{"formula": "OPScSr", "sg": "#26", "xc": "r²SCAN shifted to the HSE06 gap", "computed absorption edge offset above E_g [eV]": 0.26, "photon energy at which the direct absorption coefficient reaches 10 μm⁻¹ [eV]": 2.95, "optical absorption coefficient for vertical transitions at a wavelength of 589 nm [per μm]": 0.00, "theoretical maximum power conversion efficiency of a 0.5 μm thick solar cell from direct absorption [%]": 12.0}
{"formula": "Na5SrTaP4", "sg": "Cc", "xc": "r²SCAN shifted to the HSE06 gap", "computed absorption edge offset above E_g [eV]": 0.24, "photon energy at which the direct absorption coefficient reaches 10 μm⁻¹ [eV]": 2.51, "optical absorption coefficient for vertical transitions at a wavelength of 589 nm [per μm]": 0.00, "theoretical maximum power conversion efficiency of a 0.5 μm thick solar cell from direct absorption [%]": 15.9}
{"formula": "C12H24AgI3S6", "sg": "#12", "xc": "r²SCAN+rVV10 shifted to the HSE06 gap", "computed absorption edge offset above E_g [eV]": 0.38, "photon energy at which the direct absorption coefficient reaches 10 μm⁻¹ [eV]": 3.57, "optical absorption coefficient for vertical transitions at a wavelength of 589 nm [per μm]": 0.76, "theoretical maximum power conversion efficiency of a 0.5 μm thick solar cell from direct absorption [%]": 5.0}
{"formula": "PdS2SeSi", "sg": "#12", "xc": "r²SCAN+rVV10 shifted to the HSE06 gap", "computed absorption edge offset above E_g [eV]": 0.29, "photon energy at which the direct absorption coefficient reaches 10 μm⁻¹ [eV]": 2.74, "optical absorption coefficient for vertical transitions at a wavelength of 589 nm [per μm]": 0.00, "theoretical maximum power conversion efficiency of a 0.5 μm thick solar cell from direct absorption [%]": 10.7}
{"formula": "S2Sb2Te", "sg": "#160", "xc": "r²SCAN shifted to the HSE06 gap+SOC", "computed absorption edge offset above E_g [eV]": 0.02, "photon energy at which the direct absorption coefficient reaches 10 μm⁻¹ [eV]": 1.26, "optical absorption coefficient for vertical transitions at a wavelength of 589 nm [per μm]": 58, "theoretical maximum power conversion efficiency of a 0.5 μm thick solar cell from direct absorption [%]": 23.5}
{"formula": "AlCoLa3S7", "sg": "#173", "xc": "r²SCAN shifted to the HSE06 gap", "computed absorption edge offset above E_g [eV]": 0.04, "photon energy at which the direct absorption coefficient reaches 10 μm⁻¹ [eV]": 4.09, "optical absorption coefficient for vertical transitions at a wavelength of 589 nm [per μm]": 0.00, "theoretical maximum power conversion efficiency of a 0.5 μm thick solar cell from direct absorption [%]": 7.5}
{"formula": "3R-WSe2", "sg": "R3m", "xc": "r²SCAN shifted to the HSE06 gap+SOC", "computed absorption edge offset above E_g [eV]": 0.35, "photon energy at which the direct absorption coefficient reaches 10 μm⁻¹ [eV]": 2.20, "optical absorption coefficient for vertical transitions at a wavelength of 589 nm [per μm]": 5.4, "theoretical maximum power conversion efficiency of a 0.5 μm thick solar cell from direct absorption [%]": 21.3}
{"formula": "AgF4Pd", "sg": "#12", "xc": "r²SCAN shifted to the HSE06 gap", "computed absorption edge offset above E_g [eV]": 0.06, "photon energy at which the direct absorption coefficient reaches 10 μm⁻¹ [eV]": 2.00, "optical absorption coefficient for vertical transitions at a wavelength of 589 nm [per μm]": 15, "theoretical maximum power conversion efficiency of a 0.5 μm thick solar cell from direct absorption [%]": 29.4}
{"formula": "AcAgSeS", "sg": "R-3m", "xc": "r²SCAN+rVV10 shifted to the HSE06 gap", "computed absorption edge offset above E_g [eV]": 0.07, "photon energy at which the direct absorption coefficient reaches 10 μm⁻¹ [eV]": 3.04, "optical absorption coefficient for vertical transitions at a wavelength of 589 nm [per μm]": 0.00, "theoretical maximum power conversion efficiency of a 0.5 μm thick solar cell from direct absorption [%]": 13.9}
{"formula": "La2PaRb2Se6", "sg": "#12", "xc": "r²SCAN+rVV10 shifted to the HSE06 gap", "computed absorption edge offset above E_g [eV]": 0.02, "photon energy at which the direct absorption coefficient reaches 10 μm⁻¹ [eV]": 4.35, "optical absorption coefficient for vertical transitions at a wavelength of 589 nm [per μm]": 0.00, "theoretical maximum power conversion efficiency of a 0.5 μm thick solar cell from direct absorption [%]": 12.8}
{"formula": "C8H16Cl2O4Pu", "sg": "#2", "xc": "r²SCAN+rVV10 shifted to the HSE06 gap", "computed absorption edge offset above E_g [eV]": 0.03, "photon energy at which the direct absorption coefficient reaches 10 μm⁻¹ [eV]": 3.38, "optical absorption coefficient for vertical transitions at a wavelength of 589 nm [per μm]": 0.00, "theoretical maximum power conversion efficiency of a 0.5 μm thick solar cell from direct absorption [%]": 7.6}
{"formula": "F5IrNa", "sg": "#15", "xc": "r²SCAN shifted to the HSE06 gap", "computed absorption edge offset above E_g [eV]": 0.02, "photon energy at which the direct absorption coefficient reaches 10 μm⁻¹ [eV]": 4.14, "optical absorption coefficient for vertical transitions at a wavelength of 589 nm [per μm]": 0.00, "theoretical maximum power conversion efficiency of a 0.5 μm thick solar cell from direct absorption [%]": 8.1}
{"formula": "AgCaGe2O6", "sg": "#15", "xc": "r²SCAN shifted to the HSE06 gap", "computed absorption edge offset above E_g [eV]": 0.10, "photon energy at which the direct absorption coefficient reaches 10 μm⁻¹ [eV]": 2.50, "optical absorption coefficient for vertical transitions at a wavelength of 589 nm [per μm]": 0.69, "theoretical maximum power conversion efficiency of a 0.5 μm thick solar cell from direct absorption [%]": 16.7}
{"formula": "CrV3(PO4)6", "sg": "R3", "xc": "r²SCAN+U shifted to the HSE06 gap", "computed absorption edge offset above E_g [eV]": 0.01, "photon energy at which the direct absorption coefficient reaches 10 μm⁻¹ [eV]": 2.06, "optical absorption coefficient for vertical transitions at a wavelength of 589 nm [per μm]": 12, "theoretical maximum power conversion efficiency of a 0.5 μm thick solar cell from direct absorption [%]": 23.1}
{"formula": "LiAgHg2Br6", "sg": "R-3", "xc": "r²SCAN+rVV10 shifted to the HSE06 gap", "computed absorption edge offset above E_g [eV]": 0.37, "photon energy at which the direct absorption coefficient reaches 10 μm⁻¹ [eV]": 3.37, "optical absorption coefficient for vertical transitions at a wavelength of 589 nm [per μm]": 0.00, "theoretical maximum power conversion efficiency of a 0.5 μm thick solar cell from direct absorption [%]": 7.2}
{"formula": "Fr5CuO2Se", "sg": "P4/mmm", "xc": "r²SCAN+rVV10 shifted to the HSE06 gap", "computed absorption edge offset above E_g [eV]": 1.49, "photon energy at which the direct absorption coefficient reaches 10 μm⁻¹ [eV]": 3.49, "optical absorption coefficient for vertical transitions at a wavelength of 589 nm [per μm]": 0.044, "theoretical maximum power conversion efficiency of a 0.5 μm thick solar cell from direct absorption [%]": 4.4}
{"formula": "Cl2S4TaTl5", "sg": "#38", "xc": "r²SCAN+rVV10 shifted to the HSE06 gap", "computed absorption edge offset above E_g [eV]": 0.41, "photon energy at which the direct absorption coefficient reaches 10 μm⁻¹ [eV]": 3.25, "optical absorption coefficient for vertical transitions at a wavelength of 589 nm [per μm]": 0.00, "theoretical maximum power conversion efficiency of a 0.5 μm thick solar cell from direct absorption [%]": 7.0}
{"formula": "Rb3Au2TlSb2", "sg": "Pm", "xc": "r²SCAN+rVV10 shifted to the HSE06 gap", "computed absorption edge offset above E_g [eV]": 0.86, "photon energy at which the direct absorption coefficient reaches 10 μm⁻¹ [eV]": 1.51, "optical absorption coefficient for vertical transitions at a wavelength of 589 nm [per μm]": 29, "theoretical maximum power conversion efficiency of a 0.5 μm thick solar cell from direct absorption [%]": 3.7}
{"formula": "K2Ni3PdF12", "sg": "R-3m", "xc": "r²SCAN+U shifted to the HSE06 gap", "computed absorption edge offset above E_g [eV]": 0.07, "photon energy at which the direct absorption coefficient reaches 10 μm⁻¹ [eV]": 3.15, "optical absorption coefficient for vertical transitions at a wavelength of 589 nm [per μm]": 1.7, "theoretical maximum power conversion efficiency of a 0.5 μm thick solar cell from direct absorption [%]": 19.9}
{"formula": "CrCmS3", "sg": "Pnma", "xc": "r²SCAN shifted to the HSE06 gap", "computed absorption edge offset above E_g [eV]": 0.54, "photon energy at which the direct absorption coefficient reaches 10 μm⁻¹ [eV]": 2.13, "optical absorption coefficient for vertical transitions at a wavelength of 589 nm [per μm]": 9.3, "theoretical maximum power conversion efficiency of a 0.5 μm thick solar cell from direct absorption [%]": 21.2}
{"formula": "Ca2LiScSe4", "sg": "#10", "xc": "r²SCAN shifted to the HSE06 gap", "computed absorption edge offset above E_g [eV]": 1.25, "photon energy at which the direct absorption coefficient reaches 10 μm⁻¹ [eV]": 3.22, "optical absorption coefficient for vertical transitions at a wavelength of 589 nm [per μm]": 0.30, "theoretical maximum power conversion efficiency of a 0.5 μm thick solar cell from direct absorption [%]": 9.7}
{"formula": "F6NbZn", "sg": "#2", "xc": "r²SCAN shifted to the HSE06 gap", "computed absorption edge offset above E_g [eV]": 0.15, "photon energy at which the direct absorption coefficient reaches 10 μm⁻¹ [eV]": 7.78, "optical absorption coefficient for vertical transitions at a wavelength of 589 nm [per μm]": 0.00, "theoretical maximum power conversion efficiency of a 0.5 μm thick solar cell from direct absorption [%]": 6.1}
{"formula": "Ba4S11Sb2Si", "sg": "#36", "xc": "r²SCAN+rVV10 shifted to the HSE06 gap", "computed absorption edge offset above E_g [eV]": 0.23, "photon energy at which the direct absorption coefficient reaches 10 μm⁻¹ [eV]": 3.09, "optical absorption coefficient for vertical transitions at a wavelength of 589 nm [per μm]": 0.00, "theoretical maximum power conversion efficiency of a 0.5 μm thick solar cell from direct absorption [%]": 9.3}
{"formula": "Ba2BePuS5", "sg": "Cmc21", "xc": "r²SCAN+rVV10 shifted to the HSE06 gap", "computed absorption edge offset above E_g [eV]": 0.06, "photon energy at which the direct absorption coefficient reaches 10 μm⁻¹ [eV]": 2.17, "optical absorption coefficient for vertical transitions at a wavelength of 589 nm [per μm]": 9.4, "theoretical maximum power conversion efficiency of a 0.5 μm thick solar cell from direct absorption [%]": 27.8}